## bixbyite-phase In2O3(111) after hydroxylation, with 3.4 OH/nm² in bridging positions, surface In atom (bonded to 5 O, and to Cl of the adsorbate; 1.7 Å below the adsorbate-free surface's top heavy atom; one of 2 alike) beside reacted SiMe3Cl (split into C3H9Si (on O) and Cl (on In)), surface coverage 0.56 nm⁻²
r2SCAN ΔSCF on r2SCAN+rVV10 geometries results
remark: its lab check passed, but had no case like this; its calibration, in a metal, may not carry over; other products may be lower
In 3d5/2 core-level binding energy (CLBE, from the surface's pre-adsorption vacuum level, aligned to one measured peak): 448.67 eV